Task: estimate the LAK on r²SCAN geometries result for an O atom (bonded to 4 In; to 3 In and 1 Ga without the defect; 3.54 Å from the defect) at interstitial H (charge -1; as a hydroxyl; nearest metals Ga at 2.3 Å, In at 2.4 Å, Ga at 2.6 Å, In at 2.6 Å and In at 3.4 Å) in non-crystalline In-Ga oxide of metal composition In:Ga = 3:1 (remark: such values missed their lab check; a learned potential made the glass; it may ionize in a larger cell; metals trap two of the electrons, and in HSE06 such forms are almost never as stable as charge +1).
Answer: oxygen-17 quadrupolar coupling C_Q -2.57 MHz

Task: estimate the HSE06 on r²SCAN geometries result for an O atom (bonded to 2 In and 2 Zn; 3.96 Å from the defect) at interstitial H (charge +1; as a hydroxyl; nearest metals Zn at 2.3 Å, Zn at 2.3 Å, Zn at 2.6 Å, Zn at 2.9 Å and In at 3.0 Å) in non-crystalline In-Zn oxide of metal composition In:Zn = 1:1 (remark: such values missed their lab check; a learned potential made the glass).
Answer: oxygen-17 quadrupolar coupling C_Q 2.64 MHz

Task: estimate the HSE06 on r²SCAN geometries result for an O atom (bonded to 1 In, 1 Ga and 1 Zn; 2.97 Å from the defect) at an O vacancy holding one H (charge -1; as H on metal; the missing O was bonded to 4 In; nearest metals In at 2.2 Å, In at 2.3 Å, In at 2.5 Å, In at 2.6 Å and Ga at 3.5 Å) in amorphous In-Ga-Zn-O (In:Ga:Zn = 3:1:1) (remark: such values missed their lab check; a learned potential made the glass; it may ionize in a larger cell; metals trap two of the electrons, and in HSE06 such forms are almost never as stable as charge +1).
Answer: oxygen-17 quadrupolar coupling C_Q 6.44 MHz

Q: What does LAK on r²SCAN geometries give for an O atom (of a hydroxyl; neighbours Ga at 1.94 Å (which has 5 O), In at 2.26 Å (4 O), In at 2.50 Å (6 O); H at 0.983 Å; 0.98 Å from the defect) at interstitial H (charge -1; as a hydroxyl; nearest metals Ga at 2.5 Å, In at 2.7 Å, In at 2.8 Å, In at 3.0 Å and In at 3.1 Å) in non-crystalline In-Ga oxide of metal composition In:Ga = 2:1 (remark: such values missed their lab check; a learned potential made the glass; it may ionize in a larger cell; metals trap two of the electrons, and in HSE06 such forms are almost never as stable as charge +1; includes a lasting rearrangement of the glass)?
A: The oxygen-17 quadrupolar coupling C_Q is -6.09 MHz and the ηQ is 0.31.

Task: estimate the r²SCAN with semicore states result for an O atom (bonded to 4 Zn at 1.92 to 2.00 Å) in non-crystalline In-Zn oxide of metal composition In:Zn = 1:5 (defect-free quenched configuration #5) (remark: such values missed their lab check; a learned potential made the glass).
Answer: oxygen-17 quadrupolar coupling C_Q -1.56 MHz

Task: estimate the LAK on r²SCAN geometries result for an O atom (bonded to 4 In; 3.95 Å from the defect) at interstitial H (charge -1; as a hydroxyl; nearest metals In at 2.6 Å, In at 2.6 Å, In at 2.7 Å, Zn at 2.9 Å and In at 2.9 Å) in non-crystalline In-Zn oxide of metal composition In:Zn = 5:1 (remark: such values missed their lab check; a learned potential made the glass; it may ionize in a larger cell; metals trap two of the electrons, and in HSE06 such forms are almost never as stable as charge +1; includes a lasting rearrangement of the glass).
Answer: oxygen-17 quadrupolar coupling C_Q 0.91 MHz

Q: What does r2SCAN meta-GGA give for an O atom (bonded to 1 In and 2 Ga; 2.81 Å from the defect) at an O vacancy holding one H (charge -1; as H on metal; the missing O was bonded to 3 Ga; nearest metals Ga at 1.9 Å, Ga at 2.1 Å, Ga at 2.4 Å, Ga at 2.7 Å and Ga at 3.4 Å) in non-crystalline In-Ga oxide of metal composition In:Ga = 1:2 (remark: such values missed their lab check; a learned potential made the glass; it may ionize in a larger cell; metals trap two of the electrons, and in HSE06 such forms are almost never as stable as charge +1)?
A: The oxygen-17 quadrupolar coupling C_Q is 5.24 MHz and the ηQ is 0.39.

Q: What does HSE06 on r²SCAN geometries give for an O atom (bonded to 2 Ga and 1 Zn; 3.10 Å from the defect) at an O vacancy with one H 3.7 Å away (charge -1; as H on metal; the missing O was bonded to 2 Ga and 1 Zn; the metals nearest to the vacant site are Zn at 1.4 Å, In at 1.9 Å, Zn at 2.3 Å, Ga at 3.0 Å and Zn at 3.3 Å) in amorphous In-Ga-Zn-O (In:Ga:Zn = 1:1:2) (remark: such values missed their lab check; a learned potential made the glass; metals trap two of the electrons, and in HSE06 such forms are almost never as stable as charge +1)?
A: The oxygen-17 quadrupolar coupling C_Q is 5.64 MHz.